Simulation summary

* NiPt₃La₄ [No. 25], substitutional Pd impurity at the Ni site, 1 out of 4: r2SCAN substitutional energy -1.25 eV
* SrKSb [No. 194], substitutional Cs impurity at the K site, 1 out of 16: r2SCAN+rVV10 substitutional energy 0.30 eV
* RhY₂Si₃ [No. 194], substitutional Ta impurity at the Y site (next to 12 Si), 1 out of 8: r2SCAN substitutional energy 2.89 eV
* In2GaSb3 [P3m1], Hg substituting for Ga (site 1 of 2), 1 in 8: r2SCAN+SOC substitutional energy 0.58 eV
* Mg₈Ca [No. 139], substitutional Zn impurity at the Mg site (next to 1 Ca and 11 Mg), 1 out of 24: optB86b-vdW (remark: doubtful: it includes the strain energy of another functional's geometry) substitutional energy -0.05 eV
* Ga₂CuV [No. 123], substitutional Pd impurity at the Cu site, 1 out of 8: SOGGA (remark: doubtful: it includes the strain energy of another functional's geometry) substitutional energy -0.60 eV
* 1T-SnSe2 [P-3m1], Ge substituting for Se, 1 in 18: LAK (remark: doubtful: it includes the strain energy of another functional's geometry) substitutional energy 3.18 eV
* PdTa₂S₆ [No. 12], substitutional W impurity at the Ta site, 1 out of 6: r2SCAN+SOC (remark: doubtful: it includes the strain energy of another functional's geometry) substitutional energy 2.03 eV
* B2 ruthenium aluminide [No. 221], substitutional vanadium impurity at the Ru site, 1 out of 16: r2SCAN substitutional energy 0.55 eV
* 15R-SiC [R3m], Sn substituting for Si (site 3 of 5), 1 in 20: r2SCAN (remark: doubtful) substitutional energy 3.25 eV
* PdNb2Te6, Mo substituting for Nb in a sheet, 1 in 6: HSE06 (remark: doubtful: it includes the strain energy of another functional's geometry) substitutional energy 1.30 eV
* M'-lutetium tantalate, substitutional vanadium impurity at the Ta site, 1 out of 4: PET-MAD-S 1.6 (machine-learned potential) substitutional energy 2.30 eV
* Cd₅PbSe₆ [No. 146], substitutional Sb impurity at the Se site (site 2 of 4), 1 out of 24: r2SCAN substitutional energy 2.08 eV
* α-TeO2 [P41212], Y substituting for Te, 1 in 8: rev-vdW-DF2 (remark: doubtful: it includes the strain energy of another functional's geometry) substitutional energy -6.29 eV
* WB (tungsten monoboride) [No. 15], substitutional Cd impurity at the W site, 1 out of 14: HSE06 substitutional energy 3.75 eV
* AlGaTa₄C₂ [No. 187], substitutional N impurity at the C site, 1 out of 8: PBEsol substitutional energy -0.57 eV
* Sb2SSe2 [R3m], Cl substituting for S, 1 in 7: r2SCAN+D3(BJ)-ATM+SOC (remark: doubtful: it includes the strain energy of another functional's geometry) substitutional energy -0.37 eV
* SnGe₅S₃Te₃ [No. 1], substitutional Al impurity at the Ge site (site 3 of 5), 1 out of 10: HSE06 (remark: doubtful: it includes the strain energy of another functional's geometry) substitutional energy -0.46 eV
* ZrMo3S5Te3 [P3m1], P substituting for S (site 4 of 5), 1 in 20: r2SCAN+D3(BJ) substitutional energy 2.20 eV
* Mo₂SSeTe₂, substitutional Bi impurity at the Se site in a sheet, 1 out of 6: HSE06 (remark: doubtful: it includes the strain energy of another functional's geometry) substitutional energy 2.24 eV
* In2Ga5P3Sb4 [P1], Zn substituting for Ga (site 3 of 5), 1 in 15: HSE06 substitutional energy 0.58 eV
* In₂S₃ (indium(III) sulfide) [No. 167], substitutional Bi impurity at the In site, 1 out of 16: r2SCAN+D3(BJ) substitutional energy 1.20 eV
* IrTa [No. 51], substitutional Hf impurity at the Ta site (site 1 of 2), 1 out of 12: HSE06 substitutional energy -0.26 eV
* Mg4Zn4S5Te3 [P3m1], Br substituting for Te (site 3 of 3), 1 in 9: BEEF-vdW (remark: doubtful: it includes the strain energy of another functional's geometry) substitutional energy -0.20 eV